{"formula": "BaSr3Bi2O", "sg": "Immm", "xc": "DFT-LDA", "direction-averaged hole mass m_h (harmonic mean) [m0]": 0.168}
{"formula": "monoclinic Mg3Zn3S2Te4", "sg": "Cm", "xc": "HSE06 hybrid DFT", "remark": "doubtful", "direction-averaged hole mass m_h (harmonic mean) [m0]": 0.505}
{"formula": "CsGeFBr2", "sg": "P21/m", "xc": "vdW-DF2", "direction-averaged hole mass m_h (harmonic mean) [m0]": 1.197}
{"formula": "monoclinic Al5P3As2", "sg": "Cm", "xc": "DFT (PBEsol)", "direction-averaged hole mass m_h (harmonic mean) [m0]": 0.338}
{"formula": "tetragonal NaInBr4", "sg": "I-4", "xc": "WC", "direction-averaged hole mass m_h (harmonic mean) [m0]": 2.224}
{"formula": "trigonal GaAlAsSb", "sg": "P3m1", "xc": "DFT-LDA", "direction-averaged hole mass m_h (harmonic mean) [m0]": 0.138}
{"formula": "triclinic AuCuInGaTeSe3", "sg": "P1", "xc": "HSE06 hybrid DFT", "direction-averaged hole mass m_h (harmonic mean) [m0]": 0.186, "energy of mixing ΔE_mix (reference states: AuCuInGaTe4 and AuCuInGaSe4, both in space group I-4) [meV atom⁻¹]": 8.309}
{"formula": "orthorhombic Li2InCl3", "sg": "Immm", "xc": "optB86b-vdW", "direction-averaged hole mass m_h (harmonic mean) [m0]": 0.738}
{"formula": "trigonal GaGeP", "sg": "P3m1", "xc": "optPBE-vdW", "direction-averaged hole mass m_h (harmonic mean) [m0]": 0.092}
{"formula": "hexagonal AgAuAl2O4", "sg": "P-6m2", "xc": "SCAN", "direction-averaged hole mass m_h (harmonic mean) [m0]": 0.400}
{"formula": "rhombohedral BaBi2O4", "sg": "R-3m", "xc": "r2SCAN+D4", "direction-averaged hole mass m_h (harmonic mean) [m0]": 1.200}
{"formula": "tetragonal PbCdZn6Se8", "sg": "P-42m", "xc": "LMBJ", "direction-averaged hole mass m_h (harmonic mean) [m0]": 0.869}
{"formula": "monoclinic GaAl2N2P", "sg": "P21", "xc": "r2SCAN meta-GGA", "remark": "doubtful", "direction-averaged hole mass m_h (harmonic mean) [m0]": 0.561}
{"formula": "monoclinic Ga3BP4", "sg": "Cm", "xc": "DFT (PBEsol)", "direction-averaged hole mass m_h (harmonic mean) [m0]": 0.292, "G_VRH [GPa]": 63.28, "modulus of elasticity (Hill average) [GPa]": 155.7, "ω_max(Γ) of the simulation cell [cm⁻¹]": 615.6, "energy of mixing ΔE_mix (reference states: BP and GaP, both in space group P63mc) [meV atom⁻¹]": 159.1, "ν_VRH": 0.230}
{"formula": "orthorhombic Rb2NaAgTiTe4", "sg": "C222", "xc": "HLE17", "direction-averaged hole mass m_h (harmonic mean) [m0]": 0.867}
{"formula": "monoclinic nickel diarsenide (NiAs2)", "sg": "C2/c", "xc": "DFT-LDA", "remark": "doubtful: the gap is so narrow that the bands may be inverted", "direction-averaged hole mass m_h (harmonic mean) [m0]": 0.421}
{"formula": "orthorhombic Ca2Mg2AsSe2Cl", "sg": "Imm2", "xc": "r2SCAN+rVV10", "direction-averaged hole mass m_h (harmonic mean) [m0]": 0.618, "energy of mixing ΔE_mix (reference states: Ca4AsSe2Cl and Mg4AsSe2Cl, both in space group I4/mmm) [meV atom⁻¹]": 36.63}
{"formula": "Au2CdHfSe2Te2", "sg": "Fmm2", "xc": "DFT (PBEsol)", "direction-averaged hole mass m_h (harmonic mean) [m0]": 0.410}
{"formula": "ZnY2O4", "sg": "Fd-3m", "xc": "r2SCAN meta-GGA", "direction-averaged hole mass m_h (harmonic mean) [m0]": 1.122}
{"formula": "hexagonal KAlSi", "sg": "P-6m2", "xc": "r2SCAN meta-GGA", "direction-averaged hole mass m_h (harmonic mean) [m0]": 0.449}
{"formula": "cubic Rb2SrOsO6", "sg": "Fm-3m", "xc": "r2SCAN meta-GGA", "remark": "doubtful", "direction-averaged hole mass m_h (harmonic mean) [m0]": 2.960}
{"formula": "monoclinic AcLaTl2Se2S2", "sg": "P2/m", "xc": "HSE12s", "direction-averaged hole mass m_h (harmonic mean) [m0]": 0.324, "G_VRH [GPa]": 20.62, "modulus of elasticity (Hill average) [GPa]": 52.40, "ω_max(Γ) of the simulation cell [cm⁻¹]": 228.6, "energy of mixing ΔE_mix (reference states: AcLaTl2Se4 and AcLaTl2S4, both in space group P2/m) [meV atom⁻¹]": 3.371, "ν_VRH": 0.270}
{"formula": "tetragonal Li3BiS4", "sg": "I-42m", "xc": "DFT-LDA", "direction-averaged hole mass m_h (harmonic mean) [m0]": 0.589}
{"formula": "triclinic Rb2Ga2Br5Cl", "sg": "P1", "xc": "r2SCAN meta-GGA", "direction-averaged hole mass m_h (harmonic mean) [m0]": 2.005, "ω_max(Γ) of the simulation cell [cm⁻¹]": 334.4, "energy of mixing ΔE_mix (reference states: RbGaCl3 and RbGaBr3, both in space group C2/m) [meV atom⁻¹]": 0.276}
{"formula": "tetragonal Zr2N2O", "sg": "I4/mmm", "xc": "r2SCAN meta-GGA", "remark": "doubtful", "direction-averaged hole mass m_h (harmonic mean) [m0]": 0.752}
{"formula": "monoclinic GaAl2BSb4", "sg": "Pm", "xc": "DFT-LDA", "direction-averaged hole mass m_h (harmonic mean) [m0]": 0.138, "ω_max(Γ) of the simulation cell [cm⁻¹]": 530.8}
{"formula": "K2Li2MgZnTe4", "sg": "Cm", "xc": "vdW-DF-C09", "direction-averaged hole mass m_h (harmonic mean) [m0]": 0.531, "energy of mixing ΔE_mix (reference states: KLiZnTe2 and KLiMgTe2, both in space group P3m1) [meV atom⁻¹]": 3.011}
{"formula": "rhombohedral RbTlBa2Cl6", "sg": "R3", "xc": "r2SCAN meta-GGA", "direction-averaged hole mass m_h (harmonic mean) [m0]": 6.204, "G_VRH [GPa]": 4.81, "modulus of elasticity (Hill average) [GPa]": 13.22, "single-crystal elastic constant C11 [GPa]": 29.32, "single-crystal elastic constant C12 [GPa]": 19.62}
{"formula": "rhombohedral Mg3ZnGe2O8", "sg": "R-3m", "xc": "r2SCAN meta-GGA", "remark": "doubtful", "direction-averaged hole mass m_h (harmonic mean) [m0]": 1.423}
{"formula": "trigonal PbZnSSe", "sg": "P3m1", "xc": "MVS", "direction-averaged hole mass m_h (harmonic mean) [m0]": 0.791}
{"formula": "Cs2MgPbTe4", "sg": "I-42m", "xc": "r2SCAN meta-GGA", "direction-averaged hole mass m_h (harmonic mean) [m0]": 0.588}
{"formula": "monoclinic Ga2BAlN3P", "sg": "Pm", "xc": "PBEsol+D3(BJ)", "direction-averaged hole mass m_h (harmonic mean) [m0]": 0.425}